r²SCAN run on Fe2AlGe (space group P4/mmm, No. 123) finished: magnetic moment = 0.00 μB/atom
r2SCAN+rVV10 run on PdZr6Cl15 (space group Im-3m, No. 229) finished: Vzz at the Pd nucleus = 0.00 ×10²¹ V/m², Vzz at the Zr nucleus = -6.81 ×10²¹ V/m², ηQ(Zr) = 0.00, Zr NQCC (absolute value) = 29.0 MHz, highest-frequency Zr NQR line = 8.70 MHz
r²SCAN run on Na2TmSbS4 (space group P2/m, No. 10) finished: me* = 0.42 m0
r2SCAN shifted to the HSE06 gap run on Na3GaB4O9 (space group P21/m) finished: refractive index in the long-wavelength limit = 1.57, electronic contribution to the dielectric constant = 2.45, n at 589 nm = 1.58, long-wavelength Δn = 0.044, birefringence at 589 nm = 0.046, Abbe number Vd = 73